First-principles data

Sb in place of one Rh atom in the top plane of the Rh(110) surface
functional: r2SCAN+rVV10 on rescaled rev-vdW-DF2 geometries
remark: the same calculation in rev-vdW-DF2 missed its lab check on pure metals
substitution energy of Sb for Rh (Sb referenced to gas-phase SbH3 minus 3/2 H2, Rh to solid Rh): -4.07 eV
segregation energy ΔE_seg referenced to a like site 5.2 Å beneath the surface (negative values favour this site): -2.19 eV

HfCl4 adsorbed on hydroxylated α-Al2O3(0001), with 5.1 terminal OH and 5.1 bridging OH per nm², molecularly adsorbed at 0.73 per nm²
functional: r2SCAN+rVV10
remark: a bond of the surface opens
net charge of the adsorbed species by Bader partitioning: -0.07 e
vacuum energy level shift on adsorption: 0.11 eV

β-Si3N4, Hg incorporated on the Si sublattice, total magnetic moment 2 μB for q = 0 and 1 μB for q = -1
functional: HSE
remark: such values missed their lab check
reorganisation energy λ for q = 0, starting at the q = -1 equilibrium geometry: 0.53 eV
electron–phonon coupling strength (Huang–Rhys factor) in charge state 0, from the geometry of charge state -1: 21
1D effective phonon energy ħΩ, charge 0, 0/-1 CCD: 16 meV
reorganisation energy λ for q = -1, starting at the q = 0 equilibrium geometry: 0.65 eV
electron–phonon coupling strength (Huang–Rhys factor) in charge state -1, from the geometry of charge state 0: 24
1D effective phonon energy ħΩ, charge -1, 0/-1 CCD: 20 meV

bare (110) face of molybdenum, reaction [C8H17S]* + MoCl5 → Cl* + [C8H17S]MoCl4* at a full inhibitor layer of 1-octanethiol (bound by OctSH → C8H17S* + ½ H2; 5.9 per nm²), less one molecule per cell,, cell footprint 1.54 nm², gas pressure set to 10 Pa
functional: transition-state theory on rev-vdW-DF2//r2SCAN+rVV10
remark: not checked against measurements; each molecule is taken to wait as the bound ion; from a constrained structure, not a true saddle; the adsorbed precursor is ionized, so this holds only at about one per cell; the rate leaves out the wait in a deeper state, so may be far too fast; the reference layer relaxed to a lower form; the top may be a constrained point on the way into the layer; with estimated vibrations
Arrhenius activation energy of the surface reaction starting from the adsorbed state at 400 °C: 1.24 eV
log10 of the rate constant from the adsorbed state in s⁻¹ at 400 °C: 2.9

gaseous GaMe(OiPr), name: isopropoxo(methyl)gallium
functional: ωB97M-V//ωB97X-D3(BJ)
remark: not checked against measurements
vertical ionization potential: 7.37 eV
first adiabatic ionization energy: 6.32 eV
vertical electron affinity EA_v: 0.96 eV
adiabatic electron affinity EA_ad: 1.53 eV
vertical detachment energy (VDE) of the anion: 1.81 eV

gaseous Ge2H4, name: digermene
functional: B2GP-PLYP-D3(BJ)//ωB97X-D3(BJ)
remark: not checked against measurements
first adiabatic ionization energy: 7.80 eV
vertical electron affinity EA_v: 0.50 eV
adiabatic electron affinity EA_ad: 1.44 eV

α-cristobalite SiO2(101) with single silanols (one OH per surface Si) at 4.9 per nm², reaction O-SiH(NMe2)2* + O3 → O-Si(NMe2)2(OOOH)* (oxidant's insertion; following O-H* + SiH(NMe2)3 → O-SiH(NMe2)2* + HNMe2; the grafted Si is bonded to one O of the surface), surface cell area 1.63 nm²
functional: transition-state theory on ωB97M-V//r2SCAN+rVV10
remark: not checked against measurements; one determinant describes ozone poorly
log10 of the number of barrier crossings per second per free site from the gas at 1 Torr, 100 °C: -0.7
log10 of the number of barrier crossings per second per free site from the gas at 1 Torr, 200 °C: 0.0
log10 of the number of barrier crossings per second per free site from the gas at 1 Torr, 300 °C: 0.5
log10 of the number of barrier crossings per second per free site from the gas at 1 Torr, 400 °C: 0.9
log10 k (s⁻¹) for barrier crossing from the adsorbed state, 100 °C: 9.4

Al(N(CH3)2)(Me-amd) adsorbed on Al/Sc-terminated Al3Sc(111), Me-amd: N,N'-dimethylacetamidinate
functional: rev-vdW-DF2
net charge of the adsorbed species by Bader analysis: -0.10 e
work-function difference between the surface with and without the adsorbate, one adsorbate per 2.03 nm²: -0.74 eV
largest harmonic frequency of the adsorbed species: 3055 1/cm